Calculated properties

When a film of PbZrO<sub>3</sub> (001) (Pbam) on Ge (100) (Fd-3m), lattice match 2 is calculated with r2SCAN+rVV10 with HSE06 band edges, the VBO (PbZrO<sub>3</sub> relative to Ge) is -2.58 eV and the CBO (PbZrO<sub>3</sub> relative to Ge) is 0.284 eV. We ran r2SCAN+rVV10 with HSE06 band edges on a film of PbI<sub>2</sub> (0001) (P6<sub>3</sub>mc) [4H polytype] on GaAs (111)B (F-43m) and found that its VBO (PbI<sub>2</sub> relative to GaAs) is -2.43 eV and its CBO (PbI<sub>2</sub> relative to GaAs) is -1.54 eV. When a film of Y<sub>2</sub>O<sub>3</sub> (110) (Ia-3) on CaMg<sub>2</sub>Sb<sub>2</sub> (10-11) (P-3m1) is calculated with r2SCAN+rVV10 with HSE06 band edges, the VBO (Y<sub>2</sub>O<sub>3</sub> relative to CaMg<sub>2</sub>Sb<sub>2</sub>) is -4.12 eV and the CBO (Y<sub>2</sub>O<sub>3</sub> relative to CaMg<sub>2</sub>Sb<sub>2</sub>) is 0.385 eV. We ran r2SCAN+rVV10 with HSE06 band edges on a film of NdPdBi (110) (F-43m) on BAs (110) (F-43m) (remark: 4f levels left out) and found that its VBO (NdPdBi relative to BAs) is 0.763 eV and its CBO (NdPdBi relative to BAs) is -0.778 eV. We ran r2SCAN+rVV10 with HSE06 band edges on a film of CuGaSe<sub>2</sub> (101) (I-42d) on PbF<sub>2</sub> (110) (Fm-3m) and found that its VBO (CuGaSe<sub>2</sub> relative to PbF<sub>2</sub>) is 3.07 eV and its CBO (CuGaSe<sub>2</sub> relative to PbF<sub>2</sub>) is -0.993 eV. When a film of HfO<sub>2</sub> (110) (Pca2<sub>1</sub>) on MgTi<sub>2</sub>O<sub>5</sub> (001) (Cmcm), lattice match 3 is calculated with r2SCAN+rVV10 with HSE06 band edges, the VBO (HfO<sub>2</sub> relative to MgTi<sub>2</sub>O<sub>5</sub>) is 0.202 eV and the CBO (HfO<sub>2</sub> relative to MgTi<sub>2</sub>O<sub>5</sub>) is 1.79 eV. We ran r2SCAN+rVV10 with HSE06 band edges on a film of Ge<sub>2</sub>As<sub>2</sub>Te<sub>5</sub> (0001) (P-3m1) on K<sub>2</sub>S<sub>3</sub> (110) (Cmc2<sub>1</sub>) and found that its VBO (Ge<sub>2</sub>As<sub>2</sub>Te<sub>5</sub> relative to K<sub>2</sub>S<sub>3</sub>) is 0.262 eV and its CBO (Ge<sub>2</sub>As<sub>2</sub>Te<sub>5</sub> relative to K<sub>2</sub>S<sub>3</sub>) is -1.65 eV. We ran r2SCAN+rVV10 with HSE06 band edges on a film of RbSmS<sub>2</sub> (10-14) (R-3m) on CdZnTe<sub>2</sub> (112) (P-4m2) [zincblende (110)] (remark: 4f levels left out) and found that its VBO (RbSmS<sub>2</sub> relative to CdZnTe<sub>2</sub>) is -0.937 eV and its CBO (RbSmS<sub>2</sub> relative to CdZnTe<sub>2</sub>) is 0.623 eV. When a film of SnSe<sub>2</sub> (0001) (P-3m1) on Ta<sub>2</sub>O<sub>5</sub> (110) (C2/c) is calculated with r2SCAN+rVV10 with HSE06 band edges, the VBO (SnSe<sub>2</sub> relative to Ta<sub>2</sub>O<sub>5</sub>) is 0.423 eV and the CBO (SnSe<sub>2</sub> relative to Ta<sub>2</sub>O<sub>5</sub>) is -2.99 eV. When a film of Bi<sub>2</sub>Sn<sub>2</sub>O<sub>7</sub> (110) (Fd-3m) on CdSe (110) (F-43m) is calculated with r2SCAN+rVV10 with HSE06 band edges, the VBO (Bi<sub>2</sub>Sn<sub>2</sub>O<sub>7</sub> relative to CdSe) is -1.02 eV and the CBO (Bi<sub>2</sub>Sn<sub>2</sub>O<sub>7</sub> relative to CdSe) is 1.10 eV. We ran r2SCAN+rVV10 with HSE06 band edges on Pnma YScO3(100) on Pnma CaZrO3(100), fit 2 and found that its VBO (YScO<sub>3</sub> relative to CaZrO<sub>3</sub>) is 0.460 eV and its CBO (YScO<sub>3</sub> relative to CaZrO<sub>3</sub>) is 1.13 eV. When a film of AlGa<sub>3</sub>N<sub>4</sub> (010) (Cm) [wurtzite (11-20)] on InGaN<sub>2</sub> (010) (Pmc2<sub>1</sub>) [wurtzite (10-10)] is calculated with r2SCAN+rVV10 with HSE06 band edges, the VBO (AlGa<sub>3</sub>N<sub>4</sub> relative to InGaN<sub>2</sub>) is -0.457 eV and the CBO (AlGa<sub>3</sub>N<sub>4</sub> relative to InGaN<sub>2</sub>) is 1.68 eV. We ran r2SCAN+rVV10 with HSE06 band edges on a film of CsHgF<sub>3</sub> (110) (Pm-3m) on InSb (110) (F-43m) and found that its VBO (CsHgF<sub>3</sub> relative to InSb) is -1.76 eV and its CBO (CsHgF<sub>3</sub> relative to InSb) is 0.486 eV. When a film of GaSb (110) (F-43m) on YNiSb (110) (F-43m) is calculated with r2SCAN+rVV10 with HSE06 band edges, the VBO (GaSb relative to YNiSb) is -0.233 eV and the CBO (GaSb relative to YNiSb) is -0.0192 eV. When a film of SnO<sub>2</sub> (110) (P4<sub>2</sub>/mnm) on HfO<sub>2</sub> (11-1) (P2<sub>1</sub>/c) is calculated with r2SCAN+rVV10 with HSE06 band edges, the VBO (SnO<sub>2</sub> relative to HfO<sub>2</sub>) is -0.558 eV and the CBO (SnO<sub>2</sub> relative to HfO<sub>2</sub>) is -3.37 eV. We ran r2SCAN+rVV10 with HSE06 band edges on a film of BaTiO<sub>3</sub> (010) (Amm2) on LaTaO<sub>4</sub> (100) (P2<sub>1</sub>/c) and found that its VBO (BaTiO<sub>3</sub> relative to LaTaO<sub>4</sub>) is 0.216 eV and its CBO (BaTiO<sub>3</sub> relative to LaTaO<sub>4</sub>) is -1.27 eV. When a film of MoO<sub>3</sub> (100) (Pnma) on CdS (100) (F-43m) is calculated with r2SCAN+rVV10 with HSE06 band edges, the VBO (MoO<sub>3</sub> relative to CdS) is -1.89 eV and the CBO (MoO<sub>3</sub> relative to CdS) is -0.796 eV. We ran r2SCAN+rVV10 with HSE06 band edges on a film of Rb<sub>2</sub>S<sub>5</sub> (001) (P2<sub>1</sub>2<sub>1</sub>2<sub>1</sub>) on BaSnO<sub>3</sub> (100) (Pm-3m) and found that its VBO (Rb<sub>2</sub>S<sub>5</sub> relative to BaSnO<sub>3</sub>) is 1.37 eV and its CBO (Rb<sub>2</sub>S<sub>5</sub> relative to BaSnO<sub>3</sub>) is 1.54 eV. When a film of Cu<sub>2</sub>ZnSnS<sub>4</sub> (100) (I-4) on BeTe (100) (F-43m) is calculated with r2SCAN+rVV10 with HSE06 band edges, the VBO (Cu<sub>2</sub>ZnSnS<sub>4</sub> relative to BeTe) is -0.341 eV and the CBO (Cu<sub>2</sub>ZnSnS<sub>4</sub> relative to BeTe) is -1.40 eV. We ran r2SCAN+rVV10 with HSE06 band edges on a film of PbF<sub>2</sub> (111) (Fm-3m) on Bi<sub>2</sub>Se<sub>3</sub>O<sub>10</sub> (100) (C2/c) and found that its VBO (PbF<sub>2</sub> relative to Bi<sub>2</sub>Se<sub>3</sub>O<sub>10</sub>) is 0.766 eV and its CBO (PbF<sub>2</sub> relative to Bi<sub>2</sub>Se<sub>3</sub>O<sub>10</sub>) is 1.50 eV. When C2/c Nb2O5(100) on I4/mmm RbAgO(101) is calculated with r2SCAN+rVV10 with HSE06 band edges, the VBO (Nb<sub>2</sub>O<sub>5</sub> relative to RbAgO) is -2.11 eV and the CBO (Nb<sub>2</sub>O<sub>5</sub> relative to RbAgO) is -0.888 eV. We ran r2SCAN+rVV10 with HSE06 band edges on a film of Cs<sub>2</sub>TeBr<sub>6</sub> (100) (Fm-3m) on ZnO (11-20) (P6<sub>3</sub>mc) and found that its VBO (Cs<sub>2</sub>TeBr<sub>6</sub> relative to ZnO) is 0.445 eV and its CBO (Cs<sub>2</sub>TeBr<sub>6</sub> relative to ZnO) is 0.361 eV. We ran r2SCAN+rVV10 with HSE06 band edges on Cmcm InBr(010) on Fd-3m Si(110), fit 3 and found that its VBO (InBr relative to Si) is -0.384 eV and its CBO (InBr relative to Si) is -0.193 eV. We ran r2SCAN+rVV10 with HSE06 band edges on a film of Dy<sub>2</sub>O<sub>2</sub>Te (103) (I4/mmm) on BaSnO<sub>3</sub> (110) (Pm-3m) (remark: 4f levels left out) and found that its VBO (Dy<sub>2</sub>O<sub>2</sub>Te relative to BaSnO<sub>3</sub>) is 2.49 eV and its CBO (Dy<sub>2</sub>O<sub>2</sub>Te relative to BaSnO<sub>3</sub>) is 1.57 eV. We ran r2SCAN+rVV10 with HSE06 band edges on a film of NaF (100) (Fm-3m) on KCl (100) (Fm-3m), lattice match 2 and found that its VBO (NaF relative to KCl) is -1.06 eV and its CBO (NaF relative to KCl) is 1.19 eV. We ran r2SCAN+rVV10 with HSE06 band edges on a film of ScNiSb (100) (F-43m) on BaMg<sub>2</sub>P<sub>2</sub> (10-11) (P-3m1) and found that its VBO (ScNiSb relative to BaMg<sub>2</sub>P<sub>2</sub>) is 1.34 eV and its CBO (ScNiSb relative to BaMg<sub>2</sub>P<sub>2</sub>) is -0.0605 eV. We ran r2SCAN+rVV10 with HSE06 band edges on a film of Ga<sub>2</sub>O<sub>3</sub> (10-11) (R-3c) on GeO<sub>2</sub> (101) (P4<sub>2</sub>/mnm) and found that its VBO (Ga<sub>2</sub>O<sub>3</sub> relative to GeO<sub>2</sub>) is -0.952 eV and its CBO (Ga<sub>2</sub>O<sub>3</sub> relative to GeO<sub>2</sub>) is -0.0671 eV. When a film of CaGa<sub>4</sub>O<sub>7</sub> (20-1) (C2/c) on MoSe<sub>2</sub> (0001) (P6<sub>3</sub>/mmc) is calculated with r2SCAN+rVV10 with HSE06 band edges, the VBO (CaGa<sub>4</sub>O<sub>7</sub> relative to MoSe<sub>2</sub>) is -1.61 eV and the CBO (CaGa<sub>4</sub>O<sub>7</sub> relative to MoSe<sub>2</sub>) is 1.47 eV. When a film of AlP (111)A (F-43m) on InSe (0001) (P-6m2) is calculated with r2SCAN+rVV10 with HSE06 band edges, the VBO (AlP relative to InSe) is -1.21 eV and the CBO (AlP relative to InSe) is -0.0509 eV. When a film of RbCaF<sub>3</sub> (100) (Pm-3m) on NiF<sub>2</sub> (100) (P4<sub>2</sub>/mnm), lattice match 3 is calculated with r2SCAN+rVV10 with HSE06 band edges, the VBO (RbCaF<sub>3</sub> relative to NiF<sub>2</sub>) is -1.75 eV and the CBO (RbCaF<sub>3</sub> relative to NiF<sub>2</sub>) is 0.974 eV. When P-43m Cu3TaTe4(100) on F-43m GaAs(110) is calculated with r2SCAN+rVV10 with HSE06 band edges, the VBO (Cu<sub>3</sub>TaTe<sub>4</sub> relative to GaAs) is 0.635 eV and the CBO (Cu<sub>3</sub>TaTe<sub>4</sub> relative to GaAs) is 0.962 eV. We ran r2SCAN+rVV10 with HSE06 band edges on a film of TmN (100) (Fm-3m) on SrTiO<sub>3</sub> (100) (Pm-3m) (remark: 4f levels left out) and found that its VBO (TmN relative to SrTiO<sub>3</sub>) is 1.45 eV and its CBO (TmN relative to SrTiO<sub>3</sub>) is -0.947 eV.